At the HISS level, oxygen vacancy with incorporated nitrogen near the interface of amorphous SiO₂ on amorphous InGaZnO₄, model 2 (0.5 Å into the amorphous SiO2 from interface 2) (remark: one site in one model; the passivant doesn't stay bonded at the defect; includes a wider rearrangement of the stack; an unsure charge correction; the same calculation in HSE06 missed its lab check) shows a +5/+4 trap level above the valence band edge of amorphous InGaZnO₄ of 0.73 eV.